First-principles data

## SrNi4Sn2, (101) film, about 8 Å thick, with Pd for the outermost Ni
r²SCAN results
computed band gap E_g: 0.0 eV

## Cu6 In1 Sn1(11-20) surface [P-6m2, no. 187], slab thickness = 13.6 Å
r²SCAN results
nearest-neighbor distance averaged over all atoms: 2.537 angstrom
z_max − z_min of the slab's atomic positions: 12.88 angstrom
minimum atomic pair distance r_min: 2.417 angstrom

## Ni4 P4 Ta5 [P-1, no. 2]
HSEsol results
D(E) averaged from about 0.4 eV below to about 0.4 eV above E_F: 0.250 states/eV per atom

## Ag1 Pt2 Se4 [I4₁/amd, no. 141], antimony atom occupying a platinum lattice site (Sb_Pt), 1 out of 8
PET-OMat-S (machine-learned potential) results
substitution energy E_sub: 0.7 eV

## As1 Mg1 Pt1 [F-43m, no. 216]
PET-OMat-S (machine-learned potential) results
min. optical phonon freq. at Γ (imag. as negative): 96.59 cm⁻¹

## ordered Mg₀.₇₅Zn₀.₂₅O(100) surface [P4/nmm, no. 129], slab thickness = 4.5 Å
vdW-DF3-opt2 results
ionization potential (IP): 4.3 eV

## Mo2As2P [Imm2]
PET-MAD-S 1.6 (machine-learned potential) results
S-wave velocity of the polycrystalline material: 3.729 km s⁻¹
Debye temperature from elastic constants: 477.1 K

## Co2 P2 Ti1 [I4/mmm, no. 139]
optPBE-vdW results
D(E) averaged from about 0.4 eV below to about 0.4 eV above E_F: 0.705 states/eV per atom
near-E_F spin polarization: 5.20 %
maximum local spin moment: 0.438 Bohr magnetons

## Be1 Cd1 S1 Se1(11-20) surface [P3m1, no. 156], slab thickness = 13.3 Å
HSE results
surface energy: -0.1 J/m^2

## Th2NSbO, (100) film, about 10 Å thick
HISS results
computed band gap E_g: 0.0 eV

## As2 Ca1 La1 Pd5 [P4/mmm, no. 123], neutral palladium self-interstitial (Pdᵢ), 36-atom supercell, elemental reference states
r2SCAN+SOC results
remark: doubtful: it includes the strain energy of another functional's geometry
formation energy E_f: 1.5 eV

## Ca2 Sr1 Te3(010) surface [Immm, no. 71], slab thickness = 12.8 Å
r²SCAN results
ionization potential (IP): 4.8 eV

## Cd1 O6 Sr2 Te1(010) surface [C2/m, no. 12], slab thickness = 5.7 Å
mBEEF results
ionization potential (IP): 6.1 eV

## Cl1 H1 Sc1 [R-3m, no. 166], isolated sheet, 2L
vdW-DF-C09 results
D(E) averaged from about 0.2 eV below to about 0.2 eV above E_F: 0.207 states/eV per atom

## D0c Pt₃Al, gallium atom occupying an aluminum lattice site (Ga_Al), 1 out of 8
LDA results
D(E) averaged from about 0.4 eV below to about 0.4 eV above E_F: 0.515 states/eV per atom

## ordered CdS₀.₇₅Te₀.₂₅ [Cm, no. 8], chlorine atom occupying a tellurium lattice site (Cl_Te), 1 out of 4
r²SCAN results
cell length a: 15.81 angstrom
cell length b: 4.261 angstrom
lattice parameter c: 7.414 angstrom
average distance from the dopant site to its 4 nearest neighbors: 2.786 angstrom
relative change in volume per atom: -0.163 %